DFT results

[HSE06 hybrid DFT] LaZn3N3 [P63/m]: net spin moment = 0.00 Bohr magnetons per atom
[HSE06 hybrid DFT] RbNbO(AsO₄)Cl [P4/nmm]: computed smallest valence-to-conduction band separation at the same k-point = 4.83 eV